| Compound | System | Functional | Remark | Result |
|---|---|---|---|---|
| WSe2 monolayer on a polar single-layer CuBiP2Se6 substrate | 2×2 on 1×1 cells, the polar layer strained to fit, the polar layer's dipole towards WSe2, which lies on its side with the Cu | optB86b-vdW | not checked against measurements; sensitive to the choice of valence shells | interlayer binding energy 20.99 meV/Å²; interlayer spacing between the facing atomic planes 3.310 Å |
| bilayer of GaSe-type GaInS2 (S-Ga-In-S from the bottom) on GaSe-type GaInS2 (S-In-Ga-S from the bottom) sliding from AbbA BaaB to AbbA CbbC stacking | sites lettered from the bottom, anions in capitals | optB86b-vdW | not checked against measurements; this method probably binds layers somewhat too strongly | interlayer binding energy (in AbbA CbbC stacking) 19.09 meV/Å²; sliding barrier (out of AbbA CbbC stacking) 19.19 meV per unit cell; sliding barrier per area (out of AbbA CbbC stacking) 1.598 meV/Å²; sliding barrier (out of AbbA BaaB stacking) 14.69 meV per unit cell |
| a 4-layer stack of WSe2 in AbA BcB CbC BcB stacking | sites lettered from the bottom, anions in capitals | optB86b-vdW | not checked against measurements; sensitive to the choice of valence shells | interlayer binding energy (per interface) 25.20 meV/Å² |
| 2L MoS2 (R-type, AbA BcB → AbA CaC sliding) | sites lettered from the bottom, anions in capitals | rev-vdW-DF2 | not checked against measurements; this method probably binds layers somewhat too strongly | interlayer binding energy 22.48 meV/Å²; sliding barrier 16.21 meV per unit cell; sliding barrier per area 1.870 meV/Å² |